When Y replacing Zr (YZr) in monoclinic zirconium(IV) oxide (charge +1, spin 1, about C1 symmetry, nucleus: Y with 7 O at 2.17 to 2.37 Å, part of the defect, 2.37 Å from the atom with the most spin) is calculated with r2SCAN on HSE06 geometries (remark: a lower, rearranged state exists), the net spin on the atom (in its Voronoi cell) is -0.007 electrons.

We ran transition-state theory on r2SCAN+rVV10 on a Hf monomer at a close-packed step on Pt(100) (remark: this method missed its lab check on barriers; the adatom is metastable, as it's lower once it enters or rearranges the surface; the program warned about an electronic state; the prefactor is assumed, and may be tenfold off) and found that its rate per path of descending the step by exchange (25 °C) is 22000 s⁻¹, its rate per path of descending the step by exchange (100 °C) is 910000 s⁻¹, its rate per path of descending the step by exchange (250 °C) is 6.3e+07 s⁻¹ and its rate per path of descending the step by exchange (400 °C) is 6.6e+08 s⁻¹.

We ran r2SCAN meta-GGA on a Zn atom (bonded to 3 O; to 4 O without the defect; 1.56 Å from the defect) at an O vacancy (charge 0; the missing O was bonded to 4 Zn; nearest metals Zn at 1.6 Å, Zn at 1.7 Å, Zn at 1.8 Å, Zn at 2.4 Å and Zn at 3.4 Å) in amorphous indium zinc oxide with an atomic In:Zn ratio of 1:2 (remark: such values missed their lab check; a learned potential made the glass) and found that its quadrupole coupling C_Q of ⁶⁷Zn is 14.8 MHz and its field-gradient asymmetry η is 0.73.

When the AlH(CH3)2* → AlH(CH3)* + CH3* step on a mixed Al/Rh-terminated RhAl(110) slab carrying 11.9 co-adsorbed F per nm² (surface cell area 1.01 nm²) is calculated with RPBE//rev-vdW-DF2 (remark: the layer has a lower arrangement that the search missed; the surface itself rearranges; may include a further rebuilding of the surface), the energy of the transition state relative to the gas-phase reactant is -1.63 eV.

When an O atom (in OH; bonded to H, and to 2 La of the surface; accepting an H bond from O) of reacted H2O2 (split into 2 × OH (on La)) on bare hexagonal La2O3(0001) surface (θ = 0.83 nm⁻²) is calculated with HSE06 ΔSCF on r2SCAN+rVV10 geometries (remark: its lab check passed, but had no case like this; the substrate's O line converged slowly; other products may be lower; a little less sure, as it converged slowly), the core-level O 1s binding-energy shift (relative to the substrate's own line) is 2.03 eV.

When an O atom (bonded to 3 In and 1 Zn; 3.48 Å from the defect) at an O vacancy (charge 0; the missing O was bonded to 3 In; nearest metals In at 1.6 Å, In at 2.0 Å, In at 2.4 Å, Zn at 3.1 Å and In at 3.5 Å) in amorphous indium zinc oxide with an atomic In:Zn ratio of 2:1 is calculated with LAK on r2SCAN geometries (remark: such values missed their lab check; a learned potential made the glass), the quadrupole coupling C_Q of ¹⁷O is 2.70 MHz.

When a surface O atom (bonded to 2 Hf, and to Si of the adsorbate; 0.1 Å above the adsorbate-free surface's top heavy atom) beside reacted SiMe3F (split into C3H9Si (on O) and F (on Hf)) on clean m-HfO2(-111) (θ = 0.76 nm⁻²) is calculated with r2SCAN ΔSCF on r2SCAN+rVV10 geometries (remark: its lab check passed, but had no case like this; other products may be lower), the core-level O 1s binding energy (from the vacuum level of the adsorbate-free surface, calibrated to one measured line) is 536.31 eV, the core-level O 1s binding-energy shift (relative to the substrate's own line) is 0.82 eV, the initial-state part of the O 1s shift (relative to the substrate's own line) is 0.18 eV and the final-state (screening) part of the O 1s shift (relative to the substrate's own line) is 0.64 eV.

When an F atom (bonded to C; F-C 1.30 Å; one of 2 alike) of intact adsorbed hexafluorobutadiene on pristine AlN (10-10) facet (θ = 1.08 nm⁻²) is calculated with r2SCAN+rVV10 (remark: at best metastable, as a reacted form is lower), the height above the adsorbate-free surface's top heavy atom is 4.2 Å.

When a vacancy on the O sublattice neighboring C replacing Al (VO–CAl) in α-aluminum(III) oxide (net spin moment: 0 μB for charge +1, 1 μB for charge 0, metastable defect configuration for charge 0) is calculated with r2SCAN meta-GGA (remark: one charge is never the lowest (negative U); this method missed its lab check), the transition level above valence band (+1/0) is 3.82 eV and the transition level below conduction band (+1/0) is 3.33 eV.

When the band of the skeletal bend at Mo bonded to Cl and three O (mixed with the skeletal bend at In bonded to six O; In-O stretch of O bonded to In and Mo; 2 modes per cell) at the reacting site after the step O-H* + MoO2Cl2 → O-MoO2Cl* + HCl on hydroxylated (111) surface of bixbyite In2O3 with a bridging OH density of 3.4 nm⁻² (cell area 1.8 nm²) is calculated with DFT (PBEsol) (remark: such values missed their lab check in r2SCAN+rVV10; noisy force constants; the product may have lower forms), the harmonic wavenumber (intensity-weighted mean) is 328 cm-1.

We ran optB88-vdW//rev-vdW-DF2 on CH2C(O)CHCO_ads on rhodium (100) (remark: the same calculation in rev-vdW-DF2 missed its lab check) and found that its formation energy (against CH4(g), H2O(g) and H2(g)) is 3.44 eV.

We ran PBEsol (partly with r2SCAN force constants) + T-matrix and Boltzmann transport on As replacing Zn (AsZn) in cubic zinc monoselenide (defects of charge +1 at 1 × 10²⁰ cm⁻³, no scattering by free electrons or holes) (remark: the same calculation in r2SCAN missed its lab check on dopants that give free carriers; from a small supercell, whose images affect the defect strongly) and found that its mean phonon-defect scattering rate from the mass change alone (0.5 THz) is 0.00044 ns⁻¹, its mean phonon-defect scattering rate from the mass change alone (1 THz) is 0.011 ns⁻¹, its mean phonon-defect scattering rate from the mass change alone (1.5 THz) is 0.16 ns⁻¹, its mean phonon-defect scattering rate from the mass change alone (2 THz) is 0.97 ns⁻¹ and its mean phonon-defect scattering rate from the mass change alone (3 THz) is 0.57 ns⁻¹.

When the reaction MoCp(CO)2(NO)* → Mo(cyclo[CCHCHCHCH])(CO)2(NO)* + H* on Mo(321) precovered with 10.8 NH per nm² (surface cell area 1.67 nm²) is calculated with r2SCAN+rVV10//rev-vdW-DF2 (remark: the same calculation in rev-vdW-DF2 missed its lab check on clean surfaces' barriers; the barrier may be far too high, as the path may not begin at the reactant's lowest pose), the energy of the transition state relative to the gas-phase reactant is -0.85 eV.

When the reaction Co(THF)* + 2 Cl* → CoCl2(THF)(g) at the added Co atom (originally bonded to 4 Cl) on CoCl2(10-14) with an extra CoCl2 formula unit (1.49 nm² surface cell) is calculated with RPBE//r2SCAN+rVV10 (remark: not checked against measurements; its electronic state is in doubt), the desorption energy of the etch product is 0.18 eV.

When a vacancy on the N sublattice neighboring As replacing N (VN–AsN) in hexagonal gallium mononitride (total magnetic moment 1 μB for q = 0 and 0 μB for q = -1) is calculated with r2SCAN meta-GGA (remark: such values missed their lab check), the emission width at 0 K (hole capture at charge -1) is 0.37 eV.

When substitutional Hf on the Si site at the interstitial-type Frank partial dislocation in cubic elemental silicon (Si) (Fd-3m) (Burgers vector 1/3⟨111⟩, line along ⟨110⟩, fault plane (111), core structure: 5/7 ring, with every atom fourfold, one defect per 15.4 Å of line) is calculated with HSE06 on r2SCAN geometries (remark: the same calculation in r2SCAN missed its lab check), the binding energy to the dislocation (positive if they attract, Fermi level 0.19 eV above the valence band) is 2.23 eV and the binding energy to the dislocation (positive if they attract, Fermi level 0.8 eV above the valence band) is 2.15 eV.

When the surface reaction cyclo[CH2CH2CH2CHCH]* -> cyclo[CH2CH2CHCHCH]* + H* on the (110) face of D0₂₃ ZrAl3, Al-terminated is calculated with harmonic transition-state theory on RPBE//rev-vdW-DF2, the log10 of the forward rate constant in s⁻¹ (200 °C) is 1.2, the log10 of the forward rate constant in s⁻¹ (300 °C) is 3.2, the log10 of the forward rate constant in s⁻¹ (400 °C) is 4.7, the log10 of the backward rate constant in s⁻¹ (300 °C, per site at unit coverages) is 3.8 and the log10 of the reaction probability per collision from the gas (300 °C) is -12.9.

When SiI2CH3* → CH3* + SiI2* on Si/Ti-terminated Ti5Si3(0001) is calculated with harmonic transition-state theory on RPBE//rev-vdW-DF2 (remark: the program warned about an electronic state), the log10 of the forward rate constant in s⁻¹ (200 °C) is -2.9, the log10 of the forward rate constant in s⁻¹ (300 °C) is 0.0, the log10 of the forward rate constant in s⁻¹ (400 °C) is 2.0 and the log10 of the backward rate constant in s⁻¹ (300 °C, per site at unit coverages) is -3.5.

When cyclo[CH(SiI)CHCHCHCH]* + * → cyclo[CH(Si)CHCHCHCH]* + I* on Ni/Si-terminated NiSi(010), Miller indices referred to axes with b < a < c is calculated with harmonic transition-state theory on r2SCAN+rVV10//rev-vdW-DF2 (remark: the same calculation in rev-vdW-DF2 missed its lab check on barriers; the saddle has no imaginary mode on a rigid slab), the log10 of the forward rate constant in s⁻¹ (200 °C) is 8.6, the log10 of the forward rate constant in s⁻¹ (300 °C) is 9.3, the log10 of the forward rate constant in s⁻¹ (400 °C) is 9.8 and the log10 of the backward rate constant in s⁻¹ (300 °C, per site at unit coverages) is 7.9.

When the reaction 1/2 Br2(g) → Br(surface) on Br-covered Cu(111) at a coverage of 18.2 Br atoms/nm², starting from the clean surface (0.66 nm² surface cell) is calculated with rev-vdW-DF2//r2SCAN+rVV10 (remark: r2SCAN+rVV10 missed its lab check; a lower structure may exist; a rebuilt layer, which a real surface needn't reach), the mean reaction energy (from zero up to this coverage) is -1.00 eV and the mean reaction energy (from 13.7 per nm² up to this coverage) is -0.52 eV.

We ran PBEsol ΔSCF on r2SCAN geometries on Si replacing Y neighboring Ca replacing Y (SiY–CaY) in C-type yttrium sesquioxide (charge 0, on the Y site with 6 O at 2.25 to 2.33 Å, atom: O with 1 Si at 1.67 Å, 2 Y at 2.53 to 2.55 Å and 1 Ca at 2.78 Å, 1.7 Å from the defect) (remark: such values missed their lab check) and found that its core-level O 1s binding-energy shift (relative to the perfect crystal) is 0.64 eV.

When a surface Ta atom (bonded to H and 10 Ta, and to P of the adsorbate; 0.1 Å above the adsorbate-free surface's top heavy atom; Ta-Ta 2.86 to 3.31 Å, Ta-adsorbate P 2.61 Å) beside reacted PH3 (split into P (on Ta) and 3 × H (on Ta)) on adsorbate-free Ta (110) facet (θ = 0.81 nm⁻²) is calculated with r2SCAN on r2SCAN+rVV10 geometries (remark: other products may be lower), the Bader charge of Ta (ground state) is 0.44 e and the Bader charge of Ta (with the core hole, counting its charge) is -0.29 e.

We ran r2SCAN-D4/SMD//B3LYP-D4 on the solution-phase reaction H3PO4 + Cd(OH)(TeH)(H2O)2 → P(O)(OH)2(OCd(OH)(H2O)2) + TeH2 (solvent: water) (1 M undissociated species in pure water, implicit solvent only) (remark: checked against only a few measurements) and found that its Gibbs energy of reaction at 25 °C is 23.1 kJ/mol.

We ran PBEsol + Landauer transport on Mg at the coherent twin boundary of a Σ3 (111)[1-10] symmetric tilt bicrystal of fcc Ir (substituted for Ir, areal solute concentration 1.3 atoms/nm²) (remark: the same calculation in r2SCAN missed its lab check on pure metals' clean boundaries; may not be converged) and found that its specific resistance added to the clean boundary's is 0.113 fΩ m², its specific resistance is 0.209 fΩ m², its mean electron reflection probability is 28.6 % and its Landauer conductance per area is 1.367 ×10¹⁵ S/m².